First-principles data

| Formula | Case | Theory | Remark | Activation barrier for the back reaction starting from separately adsorbed products [eV] |
|---|---|---|---|---|
| MoO2Br2* → MoO2Br* + Br* on Mo(110) precovered with 10.7 O/nm² | slab area 1.12 × 10⁻¹⁴ cm² per cell | optB88-vdW//rev-vdW-DF2 | the same calculation in rev-vdW-DF2 missed its lab check on clean surfaces' barriers; the layer rearranges into a higher form than its reference, and a lower one may exist; the layer has a lower arrangement that the search missed; the barrier may be too high, as the path starts above the reactants' lowest state | 1.23 |